When Mo(cyclo[C(CHCH3)CHCHCHCHCH]) adsorbed on Mo(321) is calculated with rev-vdW-DF2, the shortest Mo-Mo bond length at the adsorbate/surface interface is 2.55 Å, the shortest C-Mo distance (adsorbate C, surface Mo) is 2.31 Å, the maximum C-C bond length within the adsorbate is 1.53 Å and the longest Mo-C bond length in the adsorbate is 2.38 Å.